Calculated properties

Calculations on PbZr2C (space group P63/mmc) with r2SCAN+rVV10 yield a formation enthalpy of -0.82 eV/atom.
With HSE, we obtain for ZrCu2Se3 (space group C2/m) a net spin moment of 0.00 Bohr magnetons per atom.
Calculations on Y3ScO6 (space group R-3) with r²SCAN yield a static dielectric constant of 13.1.
With r2SCAN+rVV10, we obtain for the (0001) surface of Bi2Sn2Te5 (space group P-3m1) a γ_surf of 0.15 J/m^2.
In experiments on Cu2PbSiS4 (α, trigonal), the band gap is 1.69 eV. Calculations on Cu2PbSiS4 (space group P3221) with r2SCAN+rVV10 yield a calculated electronic band gap of 1.53 eV.
With HSEsol, we obtain for AuCa16Si7O32 (space group Cm) a formation enthalpy of -3.02 eV/atom.
With r2SCANh, we obtain for ScBiTe3 (space group R3m) a calculated electronic band gap of 1.64 eV.
As measured, MgGa2O4 (Fd-3m) has a density of 5.298 g/cm³ (spinel, X-ray density). With HSE, we obtain for spinel magnesium gallate (space group Fd-3m) a calculated minimum direct band gap of 5.15 eV, a calculated SOC-corrected band gap of 5.14 eV, a ρ_calc of 5.22 g/cm3 and a formation energy with respect to competing phases of 17 meV/atom.